Simulation summary

ScSe2, (001) film, about 10 Å thick, with S for the outermost Se
functional: HSE06
ionization energy: 6.09 eV

TiMo$_3$Te$_8$ (Pmm2)
functional: r2SCAN+rVV10
lattice constant a: 3.576 Å
lattice constant b: 14.00 Å
lattice constant c: 6.236 Å